| compound | space group | functional | remark | result |
|---|---|---|---|---|
| SrB2ZrS3O3 | P1 | GGA-PBEsol | doubtful | hole effective mass (harmonic mean over directions) 3.307 m0 |
| CsK2Br3 | P-3m1 | GGA-PBEsol | - | hole effective mass (harmonic mean over directions) 1.396 m0; G_VRH 7.10 GPa; Young's modulus E in the Hill approximation 18.24 GPa; elastic stiffness constant C11 22.57 GPa; elastic stiffness constant C12 7.87 GPa |